DFT results

monoclinic yttrium oxyhydroxide, positive charge carriers (holes)
functional: r2SCAN+SOC
thermopower at 600 K for a doping level of 1e+18 cm⁻³: 692 μV K⁻¹
thermopower at 600 K for a doping level of 1e+19 cm⁻³: 494 μV K⁻¹
thermopower at 600 K for a doping level of 1e+20 cm⁻³: 298 μV K⁻¹
thermopower at 600 K for a doping level of 1e+21 cm⁻³: 124 μV K⁻¹

CuPtRhS4 (Imma, no. 74), electron transport
functional: r2SCAN+SOC
remark: The undoped crystal's own electrons and holes change the coefficient by 10 μV/K or more up to 10¹⁸ per cm³ at 600 K and up to 10¹⁹ at 900 K, and the second set's often at heavier doping and lower temperature too. Those values hang on the gap, and on giving electrons and holes the same relaxation time. r2SCAN usually makes a gap too narrow. HSE06 gives these bands a gap of 1.32 eV
thermopower at 600 K for a doping level of 1e+18 cm⁻³: -545 μV K⁻¹
thermopower at 600 K for a doping level of 1e+19 cm⁻³: -442 μV K⁻¹
thermopower at 600 K for a doping level of 1e+20 cm⁻³: -253 μV K⁻¹
thermopower at 600 K for a doping level of 1e+21 cm⁻³: -103 μV K⁻¹

elpasolite Cs2NaInF6, positive charge carriers (holes)
functional: r2SCAN+SOC
remark: The holes are so heavy that they may hop rather than move in bands, which the calculation assumes
thermopower at 600 K for a doping level of 1e+18 cm⁻³: 920 μV K⁻¹
thermopower at 600 K for a doping level of 1e+19 cm⁻³: 721 μV K⁻¹
thermopower at 600 K for a doping level of 1e+20 cm⁻³: 523 μV K⁻¹
thermopower at 600 K for a doping level of 1e+21 cm⁻³: 327 μV K⁻¹

LiY3Si2O8F2 (C2/c, no. 15), positive charge carriers (holes)
functional: HSE06+SOC
remark: The holes are so heavy that they may hop rather than move in bands, which the calculation assumes
thermopower at 600 K for a doping level of 1e+18 cm⁻³: 775 μV K⁻¹
thermopower at 600 K for a doping level of 1e+19 cm⁻³: 577 μV K⁻¹
thermopower at 600 K for a doping level of 1e+20 cm⁻³: 379 μV K⁻¹
thermopower at 600 K for a doping level of 1e+21 cm⁻³: 181 μV K⁻¹

half-Heusler NdPdBi, positive charge carriers (holes)
functional: HSE06 hybrid DFT
thermopower at 600 K for a doping level of 1e+18 cm⁻³: 144 μV K⁻¹
thermopower at 600 K for a doping level of 1e+19 cm⁻³: 273 μV K⁻¹
thermopower at 600 K for a doping level of 1e+20 cm⁻³: 129 μV K⁻¹

ZnTiN2 (zinc titanium nitride) (I-42d, no. 122), positive charge carriers (holes)
functional: HSE06+SOC
thermopower at 600 K for a doping level of 1e+18 cm⁻³: 724 μV K⁻¹
thermopower at 600 K for a doping level of 1e+19 cm⁻³: 525 μV K⁻¹
thermopower at 600 K for a doping level of 1e+20 cm⁻³: 330 μV K⁻¹
thermopower at 600 K for a doping level of 1e+21 cm⁻³: 158 μV K⁻¹

PbNb3S6 (P63/mcm), electrons
functional: r2SCAN+SOC
remark: The undoped crystal's own electrons and holes change the coefficient by 10 μV/K or more up to 10²¹ per cm³ at 300 K, up to 10²¹ at 600 K and up to 10²¹ at 900 K, and the second set's often at heavier doping and lower temperature too. Those values, of which some even have their sign reversed, hang on the overlap, and on giving electrons and holes the same relaxation time. r2SCAN can close a real gap. HSE06 gives these bands no gap
thermopower at 600 K for a doping level of 1e+18 cm⁻³: 29 μV K⁻¹
thermopower at 600 K for a doping level of 1e+19 cm⁻³: 29 μV K⁻¹
thermopower at 600 K for a doping level of 1e+20 cm⁻³: 29 μV K⁻¹
thermopower at 600 K for a doping level of 1e+21 cm⁻³: 38 μV K⁻¹

BiCuSF2 (Cmcm, no. 63), electron transport
functional: r2SCAN+SOC
thermopower at 600 K for a doping level of 1e+18 cm⁻³: -531 μV K⁻¹
thermopower at 600 K for a doping level of 1e+19 cm⁻³: -335 μV K⁻¹
thermopower at 600 K for a doping level of 1e+20 cm⁻³: -158 μV K⁻¹
thermopower at 600 K for a doping level of 1e+21 cm⁻³: -71 μV K⁻¹

ThNF (thorium nitride fluoride) (R-3m, no. 166), electron transport
functional: r2SCAN+SOC
thermopower at 600 K for a doping level of 1e+18 cm⁻³: -711 μV K⁻¹
thermopower at 600 K for a doping level of 1e+19 cm⁻³: -513 μV K⁻¹
thermopower at 600 K for a doping level of 1e+20 cm⁻³: -315 μV K⁻¹
thermopower at 600 K for a doping level of 1e+21 cm⁻³: -123 μV K⁻¹

ordered PbZr0.5Ti0.5O3 (Cm, no. 8), electron transport
functional: r2SCAN+SOC
thermopower at 600 K for a doping level of 1e+18 cm⁻³: -653 μV K⁻¹
thermopower at 600 K for a doping level of 1e+19 cm⁻³: -456 μV K⁻¹
thermopower at 600 K for a doping level of 1e+20 cm⁻³: -269 μV K⁻¹
thermopower at 600 K for a doping level of 1e+21 cm⁻³: -129 μV K⁻¹

Re4Si7 (Cm, no. 8), positive charge carriers (holes)
functional: r2SCAN+SOC
remark: The undoped crystal's own electrons and holes change the coefficient by 10 μV/K or more up to 10¹⁹ per cm³ at 300 K, up to 10²⁰ at 600 K and up to 10²⁰ at 900 K, and the second set's often at heavier doping and lower temperature too. Those values, of which some even have their sign reversed, hang on the overlap, and on giving electrons and holes the same relaxation time. HSE06 gives these bands a gap of 0.25 eV
thermopower at 600 K for a doping level of 1e+18 cm⁻³: 4 μV K⁻¹
thermopower at 600 K for a doping level of 1e+19 cm⁻³: 14 μV K⁻¹
thermopower at 600 K for a doping level of 1e+20 cm⁻³: 79 μV K⁻¹
thermopower at 600 K for a doping level of 1e+21 cm⁻³: 41 μV K⁻¹

BaAgSb (P6_3/mmc, no. 194), electron transport
functional: HSE06+SOC
thermopower at 600 K for a doping level of 1e+18 cm⁻³: -176 μV K⁻¹
thermopower at 600 K for a doping level of 1e+19 cm⁻³: -372 μV K⁻¹
thermopower at 600 K for a doping level of 1e+20 cm⁻³: -198 μV K⁻¹
thermopower at 600 K for a doping level of 1e+21 cm⁻³: -85 μV K⁻¹

ZnSnF6 (zinc hexafluorostannate) (R-3, no. 148), electron transport
functional: r2SCAN+SOC
thermopower at 600 K for a doping level of 1e+18 cm⁻³: -505 μV K⁻¹
thermopower at 600 K for a doping level of 1e+19 cm⁻³: -309 μV K⁻¹
thermopower at 600 K for a doping level of 1e+20 cm⁻³: -132 μV K⁻¹

W2MoTe4Se2 (P3m1, no. 156), electron transport
functional: HSE06+SOC
thermopower at 600 K for a doping level of 1e+18 cm⁻³: -288 μV K⁻¹
thermopower at 600 K for a doping level of 1e+19 cm⁻³: -302 μV K⁻¹
thermopower at 600 K for a doping level of 1e+20 cm⁻³: -120 μV K⁻¹

Ge2TeSe (Pmc21), holes
functional: r2SCAN+SOC
remark: The undoped crystal's own electrons and holes change the coefficient by 10 μV/K or more up to 10¹⁹ per cm³ at 600 K and up to 10²⁰ at 900 K, and the second set's often at heavier doping and lower temperature too. Those values hang on the gap, and on giving electrons and holes the same relaxation time. r2SCAN usually makes a gap too narrow. HSE06 gives these bands a gap of 0.36 eV
thermopower at 600 K for a doping level of 1e+18 cm⁻³: 119 μV K⁻¹
thermopower at 600 K for a doping level of 1e+19 cm⁻³: 325 μV K⁻¹
thermopower at 600 K for a doping level of 1e+20 cm⁻³: 229 μV K⁻¹
thermopower at 600 K for a doping level of 1e+21 cm⁻³: 85 μV K⁻¹

sillenite bismuth silicon oxide, electron transport
functional: r2SCAN+SOC
thermopower at 600 K for a doping level of 1e+18 cm⁻³: -632 μV K⁻¹
thermopower at 600 K for a doping level of 1e+19 cm⁻³: -434 μV K⁻¹
thermopower at 600 K for a doping level of 1e+20 cm⁻³: -241 μV K⁻¹
thermopower at 600 K for a doping level of 1e+21 cm⁻³: -79 μV K⁻¹

SrCuScTe2S (Cmcm, no. 63), positive charge carriers (holes)
functional: r2SCAN+SOC
remark: The undoped crystal's own electrons and holes change the coefficient by 10 μV/K or more up to 10¹⁸ per cm³ at 600 K and up to 10¹⁹ at 900 K, and the second set's often at heavier doping and lower temperature too. Those values hang on the gap, and on giving electrons and holes the same relaxation time. r2SCAN usually makes a gap too narrow. HSE06 gives these bands a gap of 0.90 eV
thermopower at 600 K for a doping level of 1e+18 cm⁻³: 410 μV K⁻¹
thermopower at 600 K for a doping level of 1e+19 cm⁻³: 324 μV K⁻¹
thermopower at 600 K for a doping level of 1e+20 cm⁻³: 161 μV K⁻¹
thermopower at 600 K for a doping level of 1e+21 cm⁻³: 59 μV K⁻¹

MgAgSb (magnesium silver antimonide) (F-43m, no. 216), positive charge carriers (holes)
functional: HSE06+SOC
thermopower at 600 K for a doping level of 1e+18 cm⁻³: -1 μV K⁻¹
thermopower at 600 K for a doping level of 1e+19 cm⁻³: -1 μV K⁻¹
thermopower at 600 K for a doping level of 1e+20 cm⁻³: 1 μV K⁻¹
thermopower at 600 K for a doping level of 1e+21 cm⁻³: 13 μV K⁻¹

CaMoO4 (calcium molybdate) (C2/m, no. 12), positive charge carriers (holes)
functional: HSE06+SOC
remark: The holes are so heavy that they may hop rather than move in bands, which the calculation assumes
thermopower at 600 K for a doping level of 1e+18 cm⁻³: 832 μV K⁻¹
thermopower at 600 K for a doping level of 1e+19 cm⁻³: 633 μV K⁻¹
thermopower at 600 K for a doping level of 1e+20 cm⁻³: 435 μV K⁻¹
thermopower at 600 K for a doping level of 1e+21 cm⁻³: 242 μV K⁻¹

Zn8Se7S (F-43m), holes
functional: r2SCAN+SOC
thermopower at 600 K for a doping level of 1e+18 cm⁻³: 608 μV K⁻¹
thermopower at 600 K for a doping level of 1e+19 cm⁻³: 410 μV K⁻¹
thermopower at 600 K for a doping level of 1e+20 cm⁻³: 224 μV K⁻¹
thermopower at 600 K for a doping level of 1e+21 cm⁻³: 91 μV K⁻¹

α-beryllium iodide, positive charge carriers (holes)
functional: r2SCAN+SOC
thermopower at 600 K for a doping level of 1e+18 cm⁻³: 634 μV K⁻¹
thermopower at 600 K for a doping level of 1e+19 cm⁻³: 437 μV K⁻¹
thermopower at 600 K for a doping level of 1e+20 cm⁻³: 255 μV K⁻¹
thermopower at 600 K for a doping level of 1e+21 cm⁻³: 122 μV K⁻¹

alpha-molybdenum ditelluride, electron transport
functional: r2SCAN+SOC
remark: The undoped crystal's own electrons and holes change the coefficient by 10 μV/K or more up to 10¹⁹ per cm³ at 900 K, and the second set's often at heavier doping and lower temperature too. Those values hang on the gap, and on giving electrons and holes the same relaxation time. r2SCAN usually makes a gap too narrow. HSE06 gives these bands a gap of 1.15 eV
thermopower at 600 K for a doping level of 1e+18 cm⁻³: -692 μV K⁻¹
thermopower at 600 K for a doping level of 1e+19 cm⁻³: -497 μV K⁻¹
thermopower at 600 K for a doping level of 1e+20 cm⁻³: -303 μV K⁻¹
thermopower at 600 K for a doping level of 1e+21 cm⁻³: -131 μV K⁻¹

Sr5CaSe6 (C2/m, no. 12), positive charge carriers (holes)
functional: r2SCAN+SOC
thermopower at 600 K for a doping level of 1e+18 cm⁻³: 598 μV K⁻¹
thermopower at 600 K for a doping level of 1e+19 cm⁻³: 400 μV K⁻¹
thermopower at 600 K for a doping level of 1e+20 cm⁻³: 212 μV K⁻¹
thermopower at 600 K for a doping level of 1e+21 cm⁻³: 79 μV K⁻¹

ordered BeTe0.75Se0.25 (P-4m2, no. 115), electron transport
functional: HSE06+SOC
thermopower at 600 K for a doping level of 1e+18 cm⁻³: -530 μV K⁻¹
thermopower at 600 K for a doping level of 1e+19 cm⁻³: -336 μV K⁻¹
thermopower at 600 K for a doping level of 1e+20 cm⁻³: -169 μV K⁻¹
thermopower at 600 K for a doping level of 1e+21 cm⁻³: -59 μV K⁻¹

ordered GeTe0.25Se0.75 (R3m, no. 160), electron transport
functional: HSE06+SOC
thermopower at 600 K for a doping level of 1e+18 cm⁻³: -79 μV K⁻¹
thermopower at 600 K for a doping level of 1e+19 cm⁻³: -228 μV K⁻¹
thermopower at 600 K for a doping level of 1e+20 cm⁻³: -126 μV K⁻¹

ordered Ba0.5Ca0.5ZrO3 (Imm2, no. 44), electron transport
functional: HSE06+SOC
thermopower at 600 K for a doping level of 1e+18 cm⁻³: -649 μV K⁻¹
thermopower at 600 K for a doping level of 1e+19 cm⁻³: -453 μV K⁻¹
thermopower at 600 K for a doping level of 1e+20 cm⁻³: -269 μV K⁻¹
thermopower at 600 K for a doping level of 1e+21 cm⁻³: -130 μV K⁻¹

BaSr2O3 (Immm, no. 71), positive charge carriers (holes)
functional: r2SCAN+SOC
thermopower at 600 K for a doping level of 1e+18 cm⁻³: 767 μV K⁻¹
thermopower at 600 K for a doping level of 1e+19 cm⁻³: 568 μV K⁻¹
thermopower at 600 K for a doping level of 1e+20 cm⁻³: 369 μV K⁻¹
thermopower at 600 K for a doping level of 1e+21 cm⁻³: 164 μV K⁻¹

orthorhombic tungsten trioxide (Pbcn, no. 60), positive charge carriers (holes)
functional: HSE06+SOC
thermopower at 600 K for a doping level of 1e+18 cm⁻³: 833 μV K⁻¹
thermopower at 600 K for a doping level of 1e+19 cm⁻³: 635 μV K⁻¹
thermopower at 600 K for a doping level of 1e+20 cm⁻³: 437 μV K⁻¹
thermopower at 600 K for a doping level of 1e+21 cm⁻³: 242 μV K⁻¹

β-HfNBr (R-3m), electrons
functional: HSE06+SOC
thermopower at 600 K for a doping level of 1e+18 cm⁻³: -648 μV K⁻¹
thermopower at 600 K for a doping level of 1e+19 cm⁻³: -450 μV K⁻¹
thermopower at 600 K for a doping level of 1e+20 cm⁻³: -252 μV K⁻¹
thermopower at 600 K for a doping level of 1e+21 cm⁻³: -68 μV K⁻¹

brannerite-type zinc metavanadate (C2/m, no. 12), electron transport
functional: HSE06+SOC
thermopower at 600 K for a doping level of 1e+18 cm⁻³: -845 μV K⁻¹
thermopower at 600 K for a doping level of 1e+19 cm⁻³: -647 μV K⁻¹
thermopower at 600 K for a doping level of 1e+20 cm⁻³: -449 μV K⁻¹
thermopower at 600 K for a doping level of 1e+21 cm⁻³: -254 μV K⁻¹

ordered Mg0.5Cd0.5Se0.5S0.5 (P3m1, no. 156), positive charge carriers (holes)
functional: r2SCAN+SOC
thermopower at 600 K for a doping level of 1e+18 cm⁻³: 593 μV K⁻¹
thermopower at 600 K for a doping level of 1e+19 cm⁻³: 396 μV K⁻¹
thermopower at 600 K for a doping level of 1e+20 cm⁻³: 211 μV K⁻¹
thermopower at 600 K for a doping level of 1e+21 cm⁻³: 91 μV K⁻¹

Ge3F8 (P2_1/c, no. 14), electron transport
functional: HSE06+SOC
thermopower at 600 K for a doping level of 1e+18 cm⁻³: -691 μV K⁻¹
thermopower at 600 K for a doping level of 1e+19 cm⁻³: -493 μV K⁻¹
thermopower at 600 K for a doping level of 1e+20 cm⁻³: -297 μV K⁻¹
thermopower at 600 K for a doping level of 1e+21 cm⁻³: -113 μV K⁻¹